At the r2SCAN on HSE06 geometries level, Ag on Zr's site in monoclinic ZrO2 (P21/c) (charge 0, spin 1/2, about C1 symmetry, nucleus: Zr with 7 O at 2.06 to 2.25 Å, 4.76 Å from the atom with the most spin) (remark: a lower, rearranged state exists; the isotropic part is numerically unsure by about 3 MHz; the isotropic part lacks core polarization; in a test radical the isotropic part was over 25% off the all-electron value) shows an isotropic ⁹¹Zr HFCC of -3.90 MHz.